We ran transition-state theory on HSE06-D3(BJ)//r2SCAN+rVV10 on the reaction O-H* + AlMe3 → O-AlMe2* + CH4 (AlMe3 = trimethylaluminium) at a full inhibitor layer of (dimethylamino)trimethylsilane (bound by SiMe3(NMe2) + H* → SiC3H9* + C2H7N; 2.7 per nm²), less one molecule per cell, on a-Al2O3 with a surface OH coverage of 7.2 per nm² (10 Pa gas pressure, 1.11 nm² cell) (remark: not checked against measurements; one patch of a glass that a learned potential made; the slab has a lower form; with estimated vibrations) and found that its log10 of the site-normalized net reaction rate in s⁻¹ at 150 °C, with competing channels neglected is 4.5, its log10 of the site-normalized net reaction rate in s⁻¹ at 250 °C, with competing channels neglected is 4.4 and its log10 of the site-normalized net reaction rate in s⁻¹ at 350 °C, with competing channels neglected is 4.4.